Calculated properties

crystal  space group  system  method  remark  result
In5GaPSb5  Cm  Ge_In defect (site 1 of 5), sublattice concentration 1/15  N12  doubtful  substitution energy 0.55 eV
Pt2NiCu5  Pmmm  Cu_Pt⁰ defect, simulation box of 32 atoms  mBEEF  -  density of states within about 0.4 eV of the Fermi level 0.742 states/eV per atom